First-principles data

Q: What does r2SCAN give for a neutral Ag vacancy defect (v$_\text{Ag}$) in chalcopyrite AgAlTe$_2$?
A: The change in net magnetic moment per vacancy is 0.00 Bohr magnetons.

Q: What does r2SCAN give for a neutral O vacancy defect (v$_\text{O}$) in Cu1 Ir1 Mg2 O6 [#14]?
A: The change in net magnetic moment per vacancy is 0.67 Bohr magnetons.

Task: estimate the r2SCAN result for a neutral Al vacancy in Sc3Ag4Al4 [Immm].
Answer: change in net magnetic moment per vacancy 0.00 Bohr magnetons

Task: estimate the r2SCAN result for a neutral Zn vacancy defect (v$_\text{Zn}$) in ordered Mg$_{0.25}$Cd$_{0.25}$Zn$_{0.5}$Te [#82].
Answer: change in net magnetic moment per vacancy 0.00 Bohr magnetons

Q: What does r²SCAN+U give for a neutral O vacancy defect (v$_\text{O}$) in double perovskite Ba$_2$NiWO$_6$?
A: The change in net magnetic moment per vacancy is 0.00 Bohr magnetons.

Task: estimate the r²SCAN+rVV10 result for a neutral Te vacancy defect (v$_\text{Te}$) in Ge1 Te4 Zn2 [#121].
Answer: change in net magnetic moment per vacancy 0.00 Bohr magnetons

Task: estimate the r2SCAN result for a neutral Pd vacancy in Ti3Pd [Pm-3n].
Answer: change in net magnetic moment per vacancy -8.1 Bohr magnetons

Task: estimate the r2SCAN result for a neutral S vacancy defect (v$_\text{S}$) in olivine-type Ca$_2$SiS$_4$.
Answer: change in net magnetic moment per vacancy 0.00 Bohr magnetons

Q: What does r2SCAN give for a neutral Ru vacancy defect (v$_\text{Ru}$) in Ca1 Ge2 Ni1 Ru1 [#119]?
A: The change in net magnetic moment per vacancy is 0.00 Bohr magnetons.

Task: estimate the r²SCAN+rVV10 result for a neutral In vacancy defect (v$_\text{In}$) in In2 Sn1 Te1 [#122].
Answer: change in net magnetic moment per vacancy 0.00 Bohr magnetons

Task: estimate the r²SCAN+rVV10 result for a neutral Te vacancy defect (v$_\text{Te}$) in Ac1 Bi1 Te1 [#139].
Answer: change in net magnetic moment per vacancy 0.00 Bohr magnetons

Task: estimate the PBEsol result for a neutral Pt vacancy defect (v$_\text{Pt}$) in Pt2 Sr3 Zn1 [#62].
Answer: change in net magnetic moment per vacancy 0.00 Bohr magnetons

Q: What does r²SCAN+rVV10 give for a neutral Cu vacancy in Rb2Cu2SnTe4 [Ibam]?
A: The change in net magnetic moment per vacancy is 0.00 Bohr magnetons.

Q: What does r2SCAN give for a neutral Pd vacancy defect (v$_\text{Pd}$) in Ga2 Pd5 [#62]?
A: The change in net magnetic moment per vacancy is 0.00 Bohr magnetons.

Task: estimate the r2SCAN result for a neutral Ta vacancy in Dy2Ta3Ge4 [Pnma] (remark: 4f moments left out).
Answer: change in net magnetic moment per vacancy 0.00 Bohr magnetons

Task: estimate the r²SCAN+rVV10 result for a neutral N vacancy defect (v$_\text{N}$) in Mg1 Mn1 N2 [#166].
Answer: change in net magnetic moment per vacancy 1 Bohr magnetons

Task: estimate the r²SCAN+rVV10 result for a neutral Te vacancy defect (v$_\text{Te}$) in ordered Hg$_{0.5}$Cd$_{0.5}$Te [#115].
Answer: change in net magnetic moment per vacancy 0.00 Bohr magnetons

Task: estimate the r2SCAN result for a neutral O vacancy in IrO2 [Pa-3].
Answer: change in net magnetic moment per vacancy -1.95 Bohr magnetons

Task: estimate the r²SCAN+rVV10 result for a neutral Se vacancy defect (v$_\text{Se}$) in Se3 Sn1 Tb4 [#139] (remark: 4f moments left out).
Answer: change in net magnetic moment per vacancy 0.00 Bohr magnetons

Q: What does r2SCAN give for a neutral N vacancy in ZnTiN2 [P3m1]?
A: The change in net magnetic moment per vacancy is 0.98 Bohr magnetons.

Task: estimate the r2SCAN result for a neutral O vacancy defect (v$_\text{O}$) in Mn1 O20 Ru4 Sr10 [#139].
Answer: change in net magnetic moment per vacancy 0.67 Bohr magnetons

Q: What does r²SCAN+rVV10 give for a neutral Se vacancy defect (v$_\text{Se}$) in Cs1 Sb1 Se2 [#2]?
A: The change in net magnetic moment per vacancy is 0.00 Bohr magnetons.

Q: What does r2SCAN give for a neutral Ta vacancy defect (v$_\text{Ta}$) in In1 Mg2 O6 Ta1 [#146]?
A: The change in net magnetic moment per vacancy is 1 Bohr magnetons.

Q: What does r2SCAN give for a neutral Al vacancy defect (v$_\text{Al}$) in Al1 Ga2 N3 [#44]?
A: The change in net magnetic moment per vacancy is 3 Bohr magnetons.

Q: What does r2SCAN give for a neutral Ni vacancy defect (v$_\text{Ni}$) in Fe1 Ni1 S4 [#14]?
A: The change in net magnetic moment per vacancy is 0.70 Bohr magnetons.

Q: What does r2SCAN give for a neutral Ge vacancy defect (v$_\text{Ge}$) in Ge2 Mn1 Se4 [#166]?
A: The change in net magnetic moment per vacancy is 0.44 Bohr magnetons.

Task: estimate the r2SCAN result for a neutral O vacancy defect (v$_\text{O}$) in Mg2 Mn3 O7 [#2].
Answer: change in net magnetic moment per vacancy 0.00 Bohr magnetons

Q: What does r²SCAN+rVV10 give for a neutral Se vacancy defect (v$_\text{Se}$) in Bi3 Sb1 Se6 [#160]?
A: The change in net magnetic moment per vacancy is 0.00 Bohr magnetons.

Q: What does r²SCAN+rVV10 give for a neutral Sn vacancy defect (v$_\text{Sn}$) in Ag4 Sn1 Te5 [#87]?
A: The change in net magnetic moment per vacancy is 0.00 Bohr magnetons.

Q: What does r2SCAN give for a neutral O vacancy in BaNb2V2O11 [R-3m]?
A: The change in net magnetic moment per vacancy is 0.00 Bohr magnetons.

Q: What does r²SCAN+U give for a neutral vanadium vacancy defect (Va$_\text{V}$) in K2 O12 Sr1 V4 [#125]?
A: The change in net magnetic moment per vacancy is 1 Bohr magnetons.

Q: What does r²SCAN+rVV10 give for a neutral O vacancy defect (v$_\text{O}$) in Ba4 K1 O5 [#71]?
A: The change in net magnetic moment per vacancy is -2.18 Bohr magnetons.